Simulation summary

## WAl5 in P6322, Re substituting for Al (site 3 of 3), 1 in 30
DFT (r2SCAN) results
energy of substitution: 0.63 eV

## ordered Cd0.375Hg0.375Zn0.25Se in Cmm2, P atom occupying a Se lattice site (next to 2 Cd, 1 Hg and 1 Zn), 1 in every 16 substituted
DFT (r2SCAN) results
energy of substitution: 1.91 eV

## Cs2Ni3S4 in P63/mmc, Li substituting for Ni, 1 in 12
DFT (r2SCAN) results
energy of substitution: -0.44 eV

## YLuO3 in Cm, Zr atom occupying a Lu lattice site (site 2 of 3), 1 in every 6 substituted
r2SCAN+rVV10 results
remark: doubtful: it includes the strain energy of another functional's geometry
energy of substitution: 2.08 eV